Calculated properties

| compound | space group | system | theory | remark | conduction band minimum below the vacuum level [eV] |
|---|---|---|---|---|---|
| Zn$_2$Ti$_3$O$_8$ | R-3m, #166 | (0001) face, 4.7 Å film | GGA-PBEsol | - | 3.9 |
| AgTlTe | Pnma, #62 | (010) face, 9.9 Å film | HSE06@PBE | doubtful: the cells may differ in a second way, such as a distortion that only some of them made, so their differences needn't come from the stated change | 3.4 |